DFT results

crystal & symmetry & functional & result \\
\hline
Nb2FeIn & P4/mmm & r²SCAN & worst-axis ρ$_{0λ}$ 27.2 ×10⁻¹⁶ Ω m² \\
La$_{2}$PtCu$_{4}$Ge$_{3}$ & #115 & r²SCAN & worst-axis ρ$_{0λ}$ 25.1 ×10⁻¹⁶ Ω m² \\
Au5Bi2 & C2/m & r²SCAN & worst-axis ρ$_{0λ}$ 29.1 ×10⁻¹⁶ Ω m² \\
SrNiCuAl5 & Imm2 & r²SCAN & worst-axis ρ$_{0λ}$ 19.4 ×10⁻¹⁶ Ω m² \\
MgTi5Pd6 & Immm & r²SCAN & worst-axis ρ$_{0λ}$ 24.7 ×10⁻¹⁶ Ω m² \\
Ca2Au7Ga2 & C2/m & r²SCAN & worst-axis ρ$_{0λ}$ 25.2 ×10⁻¹⁶ Ω m² \\
YCoIn$_{4}$Ga & #123 & r²SCAN & worst-axis ρ$_{0λ}$ 27.3 ×10⁻¹⁶ Ω m² \\
Ag2NiPO4 & Pmn2_1 & r2SCAN+U & worst-axis ρ$_{0λ}$ 843 ×10⁻¹⁶ Ω m² \\
Au$_{3}$ZnGa$_{2}$ & #59 & r²SCAN & worst-axis ρ$_{0λ}$ 18.0 ×10⁻¹⁶ Ω m² \\
Mg$_{2}$Cu$_{7}$Al$_{12}$ & #174 & r²SCAN & worst-axis ρ$_{0λ}$ 26.6 ×10⁻¹⁶ Ω m² \\
Ti$_{3}$CrMn$_{4}$ & #123 & r²SCAN & worst-axis ρ$_{0λ}$ 16.8 ×10⁻¹⁶ Ω m²; current spin polarisation P -15 % \\
Sc$_{2}$CoPt & #123 & r²SCAN & worst-axis ρ$_{0λ}$ 15.5 ×10⁻¹⁶ Ω m²; current spin polarisation P 53 % \\
Sc$_{3}$Rh$_{5}$ & #65 & r²SCAN & worst-axis ρ$_{0λ}$ 15.5 ×10⁻¹⁶ Ω m² \\
La2RhGa10 & I4/mmm & r²SCAN & worst-axis ρ$_{0λ}$ 43.1 ×10⁻¹⁶ Ω m² \\
Mo12Al3Si & Pmmm & r²SCAN & worst-axis ρ$_{0λ}$ 15.5 ×10⁻¹⁶ Ω m² \\
PdPtGe$_{2}$ & #31 & r²SCAN & worst-axis ρ$_{0λ}$ 20.5 ×10⁻¹⁶ Ω m² \\